Simulation summary

r2SCAN meta-GGA predicts that Mg substituting for Al at the unstable stacking fault for 1/6[11-2] slip on (111) in aluminium (Al) (Fm-3m) has a nearest-neighbour distance of Mg at the site closest to the fault plane of 2.815 Å, a dNN(Mg) far from the fault of 2.853 Å and a relaxation volume far from the fault of 5.2 Å3. r2SCAN meta-GGA gives magnesium interstitial at the Lomer edge dislocation in elemental silicon (Si) (Fd-3m) (Burgers vector 1/2⟨110⟩, line along ⟨110⟩, glide plane (001), core structure: 5/7 ring, one defect per 15.4 Å of line) (remark: the crystal between the cell's cores is strongly sheared) a nearest-neighbor distance of Mg in bulk, q = +2 of 2.5 Å and a Lowdin charge of Mg, bulk defect in charge state +2 of 1.61 e.